| Crystal | System | Method | Remark | Bond dissociation energy at 0 K [eV] |
|---|---|---|---|---|
| gas-phase dissociation Zr(NEtMe)2 → Zr(NEtMe) + NEtMe | - | B2GP-PLYP-D3(BJ)//ωB97X-D3(BJ) | not checked against measurements; a ground state's spin is unsure | 3.89 |
| the gas-phase dissociation W(CO)2(PH3) → W(CO)2 + PH3 | - | PBE0-D3(BJ)//ωB97X-D3(BJ) | not checked against measurements | 2.08 |
| dissociation of IrH(CO)3 into Ir(CO)3 and H in the gas phase | - | B2GP-PLYP-D3(BJ)//ωB97X-D3(BJ) | not checked against measurements | 3.30 |
| the gas-phase dissociation CF2ICF2I → CF2ICF2 + I | parent molecule: tetrafluoro-1,2-diiodoethane | ωB97M-V//ωB97X-D3(BJ) | not checked against measurements | 2.12 |
| gas-phase dissociation Sn(iPr)(NMe2)2 → Sn(iPr)(NMe2) + NMe2 | - | ωB97M-V//ωB97X-D3(BJ) | not checked against measurements | 1.11 |
| gas-phase dissociation GaCl(NEt2) → GaCl + NEt2 | - | PBE0-D3(BJ)//ωB97X-D3(BJ) | not checked against measurements | 0.80 |
| the gas-phase dissociation RuCpEt(CO)2 → RuCp(CO)2 + C2H5 | - | PBE0-D3(BJ)//ωB97X-D3(BJ) | not checked against measurements | 2.13 |
| gas-phase dissociation RhCp(C2H4) → Rh(C2H4) + Cp | - | B2GP-PLYP-D3(BJ)//ωB97X-D3(BJ) | not checked against measurements | 3.49 |
| gas-phase dissociation C6F5 → C6F4 (SMILES Fc1c#cc(F)c(F)c1F) + F | parent molecule: pentafluorophenyl radical | r2SCAN-D4//ωB97X-D3(BJ) | not checked against measurements | 4.14 |
| the gas-phase dissociation GaMe(NH2) → Ga(NH2) + CH3 | - | CCSD(T)//ωB97X-D3(BJ) | not checked against measurements | 1.07 |
| gas-phase dissociation Mg(OH)(OMe) → Mg(OMe) + OH | - | r2SCAN-D4//ωB97X-D3(BJ) | not checked against measurements | 4.44 |
| dissociation of YBr2 into YBr and Br in the gas phase | - | r2SCAN-D4//ωB97X-D3(BJ) | not checked against measurements | 4.79 |
| dissociation of SiHCl into SiCl and H in the gas phase | - | r2SCAN-D4//ωB97X-D3(BJ) | not checked against measurements | 2.96 |
| vapor-phase BH(OH2) splitting into neutral BH and H2O fragments | - | CCSD(T)//ωB97X-D3(BJ) | not checked against measurements; a structure keeps a stray imaginary mode; the neutral has a lower form | 0.21 |
| gas-phase dissociation TiCl2(NEt2) → TiCl(NEt2) + Cl | - | ωB97M-V//ωB97X-D3(BJ) | not checked against measurements | 4.75 |
| gas-phase dissociation MoCl4(PMe3)2 → MoCl4(PMe3) + PMe3 | - | ωB97M-V//ωB97X-D3(BJ) | not checked against measurements | 1.34 |